First-principles data

At the r2SCAN meta-GGA level, In interstitial migration in titanium mononitride [Fm-3m, no. 225] shows a net atomic charge of In from Bader analysis, lowest-energy state of 1.71 e, an In magnetic moment in the lowest-energy configuration of 0 Bohr magnetons, a ground-state relaxation volume of 27.9 Å^3 and a d_min(In-N) in the lowest-energy configuration of 2.19 Å.

At the r2SCAN meta-GGA level, an Al–Mo defect pair (Al_In–Mo_In) in c-indium sesquioxide (defect charge +3, sites: In (6 × O at 2.18 Å) and In (6 × O at 2.13–2.23 Å)) shows a QTAIM charge of a single In atom 2.8 Å away from the defect centre of 1.93 e, a QTAIM charge of a single O atom 2.9 Å away from the defect centre of -1.38 e, a QTAIM charge of a single O atom 3.0 Å away from the defect centre of -1.26 e, a QTAIM charge of a single O atom 3.6 Å away from the defect centre of -1.13 e, a QTAIM charge of a single O atom 3.7 Å away from the defect centre of -1.40 e and a QTAIM charge of a single In atom 3.8 Å away from the defect centre of 1.93 e.

According to r²SCAN on r²SCAN+rVV10 geometries, a surface In atom (bonded to 3 As, and to Cl of the adsorbate; 0.3 Å below the adsorbate-free surface's top heavy atom) beside reacted HCl (split into Cl (on In) and H (on As)) on clean In0.5Ga0.5As(110) slab (0.69 nm⁻² coverage) (remark: the alloy is an ordered stand-in; other products may be lower) has a ground-state Bader charge of In of 0.97 e and an atoms-in-molecules (AIM) charge on In with the core vacancy present and its charge counted of 1.09 e.

At the r2SCAN meta-GGA level, an In–Li defect pair (In_Ga–Li_Ga) in beta-gallia (charge -2, on the Ga site with 6 O at 1.94 to 2.07 Å, atom: In with 6 O at 2.10 to 2.22 Å, part of the defect) shows a ground-state Bader charge of In of 1.97 e.

According to r2SCAN meta-GGA, an O–O defect pair (O_P–O_P) in zincblende indium(III) phosphide [F-43m, no. 216] (charge 0, atom: In with 2 O at 2.69 to 2.70 Å and 2 P at 2.74 Å, 2.7 Å from the defect) has a ground-state Bader charge of In of 0.59 e and a Δq_Bader(In) relative to the pristine bulk of -0.23 e.

According to r2SCAN meta-GGA, In diffusion via vacancies in niobium(IV) carbide [Fm-3m, no. 225] (occupying the Nb lattice site, associated with a missing Nb atom) has a net atomic charge of In from Bader analysis, lowest-energy state of 1.50 e, an In magnetic moment in the lowest-energy configuration of 0 Bohr magnetons, a ground-state relaxation volume of 1.1 Å^3 and a d_min(In-C) in the lowest-energy configuration of 2.31 Å.

According to r²SCAN on r²SCAN+rVV10 geometries, an In atom (in C2H6In; bonded to 2 C, and to 2 S of the surface) of the adsorbed product of the step S-H* + InMe3 → S-InMe2* + CH4 on zinc-blende ZnS(110), with one H2S for each top Zn, a third of them split into SH and H (coverage 0.82 per nm²) (remark: the surface is metastable, as it has a lower form; the product may have lower forms) has a ground-state Bader charge of In of 1.23 e, an atoms-in-molecules (AIM) charge on In with the core vacancy present and its charge counted of 1.55 e and an adsorbate Bader electron gain in the core-hole state (overstates charge transfer) of 0.35.

At the r2SCAN meta-GGA level, In migration by the interstitial mechanism in TaC [Fm-3m] shows a net atomic charge of In from Bader analysis, lowest-energy state of -0.26 e, an In magnetic moment in the lowest-energy configuration of 0 Bohr magnetons, a ground-state relaxation volume of 28.1 Å^3, a d_min(In-C) in the lowest-energy configuration of 2.08 Å and a d_min(In-Ta) in the lowest-energy configuration of 2.53 Å.

According to r²SCAN on r²SCAN+rVV10 geometries, an In atom (in CH3In; bonded to C, and to 3 Pt of the surface) of reacted InMe3 (split into CH3In (on Pt) and 2 × CH3 (on Pt)) on bare Pt(111) (coverage 0.94 per nm²) (remark: other products may be lower) has a ground-state Bader charge of In of 1.04 e, an atoms-in-molecules (AIM) charge on In with the core vacancy present and its charge counted of 1.16 e and an adsorbate Bader electron gain in the core-hole state (overstates charge transfer) of 0.90.